Simulation summary

Compound, Space group, Method, Arithmetic mean of the Voigt and Reuss shear moduli [GPa], VRH Young's modulus [GPa], Single-crystal elastic constant C11 [GPa], Single-crystal elastic constant C12 [GPa], Single-crystal elastic constant C13 [GPa]
RbSnSb, "P3m1, trigonal", DFT-PBEsol, 12.45, 31.65, 47.96, 14.26, 14.78